crystal	case	theory	remark	lg of the substrate-to-substrate uptake rate ratio, Ru(0001) divided by ZrO2, T = 150 °C	lg of the substrate-to-substrate uptake rate ratio, Ru(0001) divided by ZrO2, T = 250 °C	lg of the substrate-to-substrate uptake rate ratio, Ru(0001) divided by ZrO2, T = 350 °C
bare Ru(0001) versus hydroxylated monoclinic ZrO2(-111), with 4.5 bridging OH per nm²	initial uptake of bis(ethylcyclopentadienyl)ruthenium after the inhibitor trimethoxy(propyl)silane (100 Pa; a layer with a one-molecule gap in each cell wherever it stays), precursor at 10 Pa	transition-state theory on r2SCAN+rVV10 (no better than guessing on published processes)	this method missed its lab check on sticking probabilities; first steps on ideal surfaces, not a film's selectivity; this approach missed its lab check on selectivity; uptake on ZrO2 may be too low	27.7	23.5	20.6